{"compound": "diamond cubic Si", "space_group": "Fd-3m", "system": "C on Si's site next to Sb on Si's site, charge -1, atom: Sb with 3 Si at 2.56 to 2.57 Å and 1 C at 2.94 Å, part of the defect", "method": "PBEsol ΔSCF on r2SCAN geometries", "remark": "such values missed their lab check, which had only other elements; one k-point can split like atoms by about 0.3 eV", "core-level Sb 3d binding-energy shift (relative to Sb on Si's site at charge +1) [eV]": -1.30}